{"formula": "SiH3Cl(ads) → SiH3(ads) + Cl(ads) on iPr-amd-precovered (1.3 nm⁻²) Ni/Si-terminated NiSi(111)", "case": "1.54 nm² cell, iPr-amd: N,N'-diisopropylacetamidinate", "xc": "RPBE//rev-vdW-DF2", "remark": "only an estimate, as no saddle converged", "E_a of the reverse step, with the products adsorbed apart as the reference [eV]": 1.77, "E_TS − E(gas-phase reactant) [eV]": 1.06}
{"formula": "elementary step Si3H8(ads) + F(ads) → SiH3SiH2SiH2(ads) + HF(ads) on tetragonal MoSi2(112) (Si termination) precovered with 14.5 F nm⁻²", "case": "supercell area of 1.24 nm²", "xc": "RPBE//rev-vdW-DF2", "remark": "the surface itself rearranges; an adsorbed state may be short-lived; the layer rearranges into a higher form than its reference, and a lower one may exist; the layer has a lower arrangement that the search missed; the barrier may be far too high, as the path may not begin at the reactant's lowest pose; may include a further rebuilding of the surface", "E_a of the reverse step, with the products adsorbed apart as the reference [eV]": 2.06}
{"formula": "CH4* → CH3* + H* step on NbSi2(10-12) with Si termination and 7.8 CH3 per nm² preadsorbed", "case": "supercell area of 1.53 nm²", "xc": "rev-vdW-DF2", "remark": "this method missed its lab check on clean surfaces' barriers; the surface itself rearranges; the layer rearranges into a higher form than its reference, and a lower one may exist; may include a further rebuilding of the surface", "E_a of the reverse step, with the products adsorbed apart as the reference [eV]": 0.79}
{"formula": "bond scission N2O(a) → NO(a) + N(a) on Mo(110) with an ethylbenzene adlayer of 1.7 molecules/nm²", "case": "1.75 nm² cell, PhEt: ethylbenzene", "xc": "RPBE//rev-vdW-DF2", "remark": "the search may have missed a lower arrangement of the layer", "E_a of the reverse step, with the products adsorbed apart as the reference [eV]": 2.51, "E_TS − E(gas-phase reactant) [eV]": -1.35}
{"formula": "surface reaction SiH2I2* → SiHI2* + H* on silicon-terminated tetragonal WSi2(112) precovered with 6.4 CH/nm²", "case": "supercell area of 1.24 nm²", "xc": "RPBE//rev-vdW-DF2", "remark": "the surface itself rearranges; the layer rearranges into a higher form than its reference, and a lower one may exist; the saddle is mainly another motion than the bond's breaking", "E_a of the reverse step, with the products adsorbed apart as the reference [eV]": 1.55, "coverage-induced shift of the transition-state energy from its clean-surface value, both relative to the gas phase [eV]": 0.60}
{"formula": "N2O(ads) → NO(ads) + N(ads) on acetylacetonate-covered Ir(111) (3.1 ligands/nm²)", "case": "1.61 nm² cell, acac: acetylacetonate", "xc": "optB88-vdW//rev-vdW-DF2", "remark": "the same calculation in rev-vdW-DF2 missed its lab check on clean surfaces' barriers; the layer rearranges into a lower form than its reference; the layer has a lower arrangement that the search missed; the barrier may be far too high, as the path may not begin at the reactant's lowest pose; the search may have missed a lower arrangement of the layer", "E_a of the reverse step, with the products adsorbed apart as the reference [eV]": 1.52}
{"formula": "CH3OH* → CH2OH* + H* step on ruthenium(0001) carrying 1.9 preadsorbed 1,3-cyclohexadiene (chd) molecules per nm²", "case": "1.59 nm² cell, chd: 1,3-cyclohexadiene", "xc": "RPBE//rev-vdW-DF2", "E_a of the reverse step, with the products adsorbed apart as the reference [eV]": 0.97}
{"formula": "SiH2Cl2* → SiHCl2* + H* on Co/Si-terminated CoSi(100) with 2.6 acac per nm²", "case": "1.56 nm² cell, acac: acetylacetonate", "xc": "RPBE//rev-vdW-DF2", "E_a of the reverse step, with the products adsorbed apart as the reference [eV]": 1.44}